Calculated properties

When Cl on O's site in a stack of amorphous Al2O3 between Mo(110) electrodes (1.8 Å from the electrode's outer plane at interface 1, at a site bonded to 1 Al + 3 Mo, 8.9×10¹³ per cm²) is calculated with LAK (remark: one site in one model; includes another atom's leaving its site), the Bader charge transfer from defect to electrode, in electrons gained by the electrode is 0.21 and the charge state of the Cl atom by Bader charge partitioning is -0.71 e. When single missing O atom in a stack of amorphous HfO2 between two TiN(001) electrodes with 5.2 further O atoms per nm² (site coordinated to 1 Hf and 1 Ti, 2.1 Å from the electrode's surface plane at interface 1, 8.6×10¹³ cm⁻²) is calculated with PBEsol (remark: one site in one model), the Bader charge transfer from defect to electrode, in electrons gained by the electrode is 0.74. We ran HSE06 on C on O's site in a stack of amorphous HfO2 between Pt(111) electrodes (site coordinated to 2 Hf and 1 Pt, 1.2 Å from the electrode's surface plane at interface 1, 9.9×10¹³ cm⁻²) (remark: one site in one model; the defect moves or rebonds away from this site; includes another atom's leaving its site; run without spin) and found that its Bader charge transfer from defect to electrode, in electrons gained by the electrode is 1.42 and its charge state of the C atom by Bader charge partitioning is 0.65 e. When the Al_Zr defect in an MIM stack of orthorhombic Hf0.5Zr0.5O2 between TiN(111) electrodes with an excess of 5.6 O/nm² (in Hf0.5Zr0.5O2 (orthorhombic), d = 5.4 Å from the electrode surface plane at interface 1, site coordinated to 7 O, 6.3×10¹³ defects per cm²) is calculated with r²SCAN (remark: one site in one model), the Bader charge transfer from defect to electrode, in electrons gained by the electrode is -0.34, the charge state of the Al atom by Bader charge partitioning is 2.59 e and the shortest interatomic distance from the Al atom to a bonded neighbor, O is 1.84 Å. When La_Hf in a stack of (001)-oriented m-HfO2 between (001)-oriented TaC electrodes (site coordinated to 1 C and 5 O, 2.6 Å from the electrode's surface plane at interface 1, 7.5×10¹³ cm⁻²) is calculated with PBEsol (remark: one site in one model; includes another atom's leaving its site), the Bader charge transfer from defect to electrode, in electrons gained by the electrode is -0.25 and the charge state of the La atom by Bader charge partitioning is 1.86 e. When O interstitial in a TaN(001)/monoclinic HfO2(001)/TaN(001) stack (separation of 2.0 Å from the electrode's top atomic plane facing interface 2, areal concentration 7.5×10¹³ cm⁻²) is calculated with LAK (remark: one site in one model; unstable Bader basins), the Bader charge transfer from defect to electrode, in electrons gained by the electrode is -0.61 and the charge state of the O atom by Bader charge partitioning is -1.36 e. When H_i in a supercell of m-ZrO2(010) between TiN(001) electrode slabs with an added 5.5 O per nm² (interface 1, 4.5 Å between the defect and the outermost electrode plane, in m-phase ZrO2, 9.2·10¹³ cm⁻²) is calculated with r²SCAN (remark: one site in one model), the Bader charge transfer from defect to electrode, in electrons gained by the electrode is 0.37, the charge state of the H atom by Bader charge partitioning is 0.62 e and the shortest interatomic distance from the H atom to a bonded neighbor, O is 0.990 Å. We ran HSE06 on La on Hf's site in a stack of monoclinic HfO2(010) between W(110) electrodes (2.6 Å from the electrode's outer plane at interface 1, at a site bonded to 5 O, 9.4×10¹³ per cm²) (remark: one site in one model) and found that its Bader charge transfer from defect to electrode, in electrons gained by the electrode is -0.36 and its charge state of the La atom by Bader charge partitioning is 1.98 e.